Computed values

Calculations on a Ga atom (with a share of the trapped electrons; neighbours O at 1.86, 1.98 and 2.09 Å; nearest metal Zn at 2.53 Å; 1.61 Å from the defect) at an O vacancy (charge 0; the missing O was bonded to 2 Ga and 1 Zn; nearest metals Zn at 1.4 Å, Ga at 1.6 Å, Ga at 2.6 Å, Ga at 3.2 Å and Zn at 3.5 Å) in amorphous phase of InGaZnO$_{4}$ (3 K/ps quench) with DFT (r2SCAN) (remark: such values missed their lab check; a learned potential made the glass) yield a quadrupole coupling C_Q of ⁷¹Ga of -29.3 MHz and a field-gradient asymmetry η of 0.84. With DFT (r2SCAN), we obtain for a Ga atom (bonded to 4 O; 3.81 Å from the defect) at an O vacancy (charge +2; the missing O was bonded to 3 Ga; nearest metals Ga at 1.9 Å, Ga at 2.0 Å, Ga at 2.1 Å, Ga at 2.7 Å and Ga at 2.9 Å) in Ga$_{2}$O$_{3}$ with an amorphous structure (remark: such values missed their lab check; a learned potential made the glass) a quadrupole coupling C_Q of ⁷¹Ga of 17.9 MHz and a field-gradient asymmetry η of 0.79. Calculations on a Ga atom (bonded to 4 O; 2.85 Å from the defect) at interstitial H (charge -1; as a hydroxyl; nearest metals Ga at 2.4 Å, Ga at 2.5 Å, Zn at 2.5 Å, Ga at 2.7 Å and Ga at 2.9 Å) in amorphous Ga-Zn mixed oxide with a molar Ga-to-Zn ratio of 1:1 with DFT (r2SCAN) (remark: such values missed their lab check; a learned potential made the glass; metals trap two of the electrons, and in HSE06 such forms are almost never as stable as charge +1; includes a lasting rearrangement of the glass) yield a quadrupole coupling C_Q of ⁷¹Ga of 15.7 MHz and a field-gradient asymmetry η of 0.17. Calculations on a Ga atom (bonded to 4 O; 3.48 Å from the defect) at an O vacancy holding two H (charge 0; as two H on metals; the missing O was bonded to 1 In, 2 Ga and 1 Zn; nearest metals Zn at 1.9 Å, Ga at 2.0 Å, In at 2.2 Å, Ga at 3.0 Å and Ga at 3.2 Å) in amorphous In-Ga-Zn oxide (In:Ga:Zn = 1:2:1) with DFT (r2SCAN) (remark: such values missed their lab check; a learned potential made the glass; includes a lasting rearrangement of the glass) yield a quadrupole coupling C_Q of ⁷¹Ga of 22.3 MHz and a field-gradient asymmetry η of 0.82.